Calculated properties

wurtzite GaN (space group P63mc), Hg on Ga's site, charge 0, spin 1/2, about Cs symmetry, nucleus: Ga with 4 N at 1.93 to 1.94 Å, 1.94 Å from the atom with the most spin, mean of 2 alike | PBEsol on HSE06 geometries | e²qQ/h for ⁶⁹Ga: 8.46 MHz | ∫(ρ↑ − ρ↓) dV over the atom's Voronoi cell: 0.000 electrons
beta-Ga2O3 (space group C2/m), Li on Ga's site next to N on O's site, charge 0, spin 1/2, on the O site with 3 Ga at a mean 1.91 Å and the Ga site with 6 O at a mean 2.00 Å, about C1 symmetry, nucleus: Ga with 5 O at 1.94 to 2.03 Å and 1 N at 2.11 Å, 2.11 Å from the atom with the most spin | DD-PBE0 on HSE06 geometries | e²qQ/h for ⁶⁹Ga: 13.5 MHz | ∫(ρ↑ − ρ↓) dV over the atom's Voronoi cell: -0.003 electrons